Simulation summary

| Formula | Symmetry | Case | Method | E_vac − E_VBM [eV] |
|---|---|---|---|---|
| pyrite-type magnesium ditelluride(100) slab | - | - | r2SCAN meta-GGA | 5.3 |
| CuB3SeS3(101) slab | Immm | - | r2SCAN meta-GGA | 4.7 |
| AgGeSbSe3(010) slab | P21/c | - | r2SCAN meta-GGA | 4.9 |
| CdMg2Cu2Te4(10-14) slab | P-3m1 | - | r2SCAN+rVV10 | 4.5 |
| Sn5PoTe4(110) slab | I4mm | - | r2SCAN+rVV10 | 4.4 |
| Sn2SrO5(010) slab | Cmcm | - | r2SCAN meta-GGA | 3.7 |
| dilead silicate(001) slab | P21/c | - | r2SCAN meta-GGA | 5.3 |
| Hf2ThO6(10-1) slab | C2/m | - | r2SCAN meta-GGA | 6.8 |
| lithium zinc orthogermanate(010) slab | Pmn21 | - | DFT (PBEsol) | 6.2 |
| ZnCN2 | P42/mmc | (110) surface | r2SCAN+rVV10 | 5.8 |
| YMgScS4 | Imma | (001) surface | r2SCAN meta-GGA | 6.2 |
| Cd2SeS | P-4m2 | (112) surface | r2SCAN meta-GGA | 6.1 |
| beryllium monoxide(001) slab | Pnma | - | r2SCAN+rVV10 | 6.5 |
| V2ZnK2O7(001) slab | P42/mnm | - | r2SCAN+U | 4.4 |
| trigermanium tetranitride(010) slab | Pmn21 | - | r2SCAN meta-GGA | 6.5 |
| WSn3O6(001) slab | P21/m | - | r2SCAN meta-GGA | 5.5 |
| La3AlPo6 | Cmc21 | (110) surface | r2SCAN meta-GGA | 4.3 |
| SnGa2BeAs4(102) slab | I-42m | - | r2SCAN meta-GGA | 5.2 |
| ordered Mg0.25Hg0.25Cd0.5S(102) slab | I-42m | - | r2SCAN meta-GGA | 6.3 |
| Ta2PaB3O12(103) slab | I41/amd | - | r2SCAN meta-GGA | 7.2 |
| Bi2SF4(10-17) slab | R-3m | - | r2SCAN+rVV10 | 6.2 |
| As2TeO8(100) slab | P21/c | - | r2SCAN meta-GGA | 9.6 |
| VNbAl4Li2N8(10-1) slab | P21 | - | r2SCAN meta-GGA | 4.5 |
| Re2Ba2O9(110) slab | Pnma | - | r2SCAN meta-GGA | 6.3 |